{"formula": "KMgTlSiTe4", "sg": "#23", "case": "Ga substitutional on Mg (Ga_Mg), 1 out of 4", "xc": "DFT-LDA", "remark": "doubtful: it includes the strain energy of another functional's geometry", "ΔE_sub [eV]": 1.57}
{"formula": "Ga3AlP2As2", "sg": "#115", "case": "Zn substitutional on Al (Zn_Al), 1 out of 4", "xc": "MACE-MPA-0 (machine-learned potential)", "ΔE_sub [eV]": 0.71}
{"formula": "NaLaOsH6", "sg": "#216", "case": "Mg substitutional on Na (Mg_Na), 1 out of 8", "xc": "r2SCAN meta-GGA", "ΔE_sub [eV]": 1.50}
{"formula": "Fe15Ni", "sg": "#221", "case": "Cr substitutional on Fe (Cr_Fe) (site 4 of 4), 1 out of 30", "xc": "r2SCAN meta-GGA", "remark": "doubtful", "ΔE_sub [eV]": 0.29}
{"formula": "chromium(III) nitride (CrN)", "sg": "#139", "case": "Cd substitutional on Cr (Cd_Cr), 1 out of 16", "xc": "r2SCAN+rVV10", "remark": "doubtful: it includes the strain energy of another functional's geometry", "ΔE_sub [eV]": 4.42}
{"formula": "Ag2ZnAsS4", "sg": "#82", "case": "Se substitutional on As (Se_As), 1 out of 4", "xc": "HSE06 hybrid DFT", "remark": "doubtful: it includes the strain energy of another functional's geometry", "ΔE_sub [eV]": 1.17}
{"formula": "GeSi2", "sg": "P63/mmc", "case": "Ga substituting for Ge, 1 in 12", "xc": "rSCAN", "remark": "doubtful: it includes the strain energy of another functional's geometry", "ΔE_sub [eV]": 0.19}
{"formula": "Bi3Te2S", "sg": "#164", "case": "Br substitutional on Te (Br_Te) (6-fold site), 1 out of 12", "xc": "HSE06+D3(BJ)", "remark": "doubtful: it includes the strain energy of another functional's geometry", "ΔE_sub [eV]": -0.20}